Simulation summary

crystal	space group	method	minimum optical phonon frequency ω_min at the Γ point (imaginary modes negative) [cm^-1]
SrAuCuGe2	#119	DFT (PBEsol)	23.67